{"formula": "MgNiF6", "sg": "R-3", "xc": "r2SCAN+U", "dE_g/dP [meV/GPa]": 17.6, "computed V(dE_g/dV) [eV]": -0.74, "computed derivative of the smallest direct gap with respect to ln V [eV]": -0.74, "inverse volume compressibility [GPa]": 42.0}
{"formula": "K3La3SnS8", "sg": "R-3m", "case": "119Sn nuclear gamma resonance (NGR) spectrum", "xc": "r2SCAN+rVV10", "Sn Mössbauer shift δ (w.r.t. CaSnO3 or SnO2) [mm/s]": 1.09, "Mössbauer quadrupole splitting of tin [mm/s]": 0.07, "principal EFG component Vzz at the Sn site [×10²¹ V/m²]": -0.87, "tin electric field gradient (EFG) asymmetry parameter": 0.00}
{"formula": "NdPd2Ge2", "sg": "I4/mmm", "xc": "r2SCAN", "lightness (L*)": 71, "CIELAB a* (+ red, − green)": 5, "CIE 1976 b* coordinate": 7, "C* (CIELAB color)": 9}
{"formula": "Cs2Li2HfTe4", "sg": "C222", "xc": "r2SCAN+rVV10", "shortest Hf–Te bond length [Å]": 2.71, "shortest Li–Te bond length [Å]": 2.81, "shortest Cs–Te bond length [Å]": 3.95}
{"formula": "ThOs2B2", "sg": "Fddd", "xc": "r2SCAN", "shortest Os–B bond length [Å]": 2.09, "shortest Th–B bond length [Å]": 2.87}
{"formula": "Hf10Ga6N", "sg": "P-31m", "xc": "r2SCAN", "average net Bader charge per Hf atom [e]": 1.23, "average net Bader charge per Ga atom [e]": -1.72, "average net Bader charge per N atom [e]": -1.96}
{"formula": "TiAgIn2", "sg": "P4/mmm", "xc": "r2SCAN", "reflectance dip wavelength [nm]": 630, "reflectance at the dip minimum [%]": 50}
{"formula": "ordered Ta0.1875Nb0.8125", "sg": "Amm2", "xc": "r2SCAN", "N(EF) including spin-orbit coupling [per eV per atom]": 1.36, "cohesive energy per atom with spin-orbit coupling (SOC) [eV per atom]": 6.57}
{"formula": "Y3Ge", "sg": "P42/n", "xc": "r2SCAN", "Y-4d N(EF) per eV per Y atom": 0.89, "Ge-4s N(EF) per eV per Ge atom": 0.014, "Ge-4p N(EF) per eV per Ge atom": 0.14}
{"formula": "monoclinic GeAs", "sg": "C2/m", "xc": "r2SCAN+rVV10", "46 component of the elastic stiffness tensor in Voigt notation [GPa]": 15.6}
{"formula": "MgNb3S6", "sg": "P6322", "xc": "r2SCAN", "ε2 at 3 eV excluding the intraband (Drude) term": 10, "ε2 at 5 eV excluding the intraband (Drude) term": 11}
{"formula": "Ca3Mg5Si8O24", "sg": "P1", "xc": "r2SCAN", "effective mass of electrons [m0]": 0.50}
{"formula": "Mg4RhGe", "sg": "C2/c", "xc": "r2SCAN", "lightness (L*)": 81, "CIELAB a* (+ red, − green)": 0.00, "CIE 1976 b* coordinate": 4, "C* (CIELAB color)": 4}
{"formula": "BaThV2O8", "sg": "P-3m1", "xc": "r2SCAN", "principal EFG component Vzz at the Ba site [×10²¹ V/m²]": -15.0, "barium electric field gradient (EFG) asymmetry parameter": 0.00, "absolute value of eQV_zz/h at the barium nucleus [MHz]": 85.3, "highest NQR transition frequency for Ba [MHz]": 42.7, "principal EFG component Vzz at the Th site [×10²¹ V/m²]": -62.9, "thorium electric field gradient (EFG) asymmetry parameter": 0.00}
{"formula": "ordered Rb1.5Li1.5As", "sg": "R-3m", "xc": "r2SCAN+rVV10", "principal EFG component Vzz at the Li site [×10²¹ V/m²]": -0.44, "lithium electric field gradient (EFG) asymmetry parameter": 0.07, "absolute value of eQV_zz/h at the lithium nucleus [MHz]": 0.427, "highest NQR transition frequency for Li [MHz]": 0.214, "principal EFG component Vzz at the As site [×10²¹ V/m²]": -0.90, "arsenic electric field gradient (EFG) asymmetry parameter": 0.00}
{"formula": "ScPd3In2", "sg": "P4/mmm", "xc": "r2SCAN", "ratio of absorption cross-section to particle volume for a small sphere suspended in water at wavelengths of 400 to 700 nm [μm²/μm³]": 23, "ratio of absorption cross-section to particle volume for a small sphere suspended in water at wavelengths of 700 to 1350 nm [μm²/μm³]": 6.9}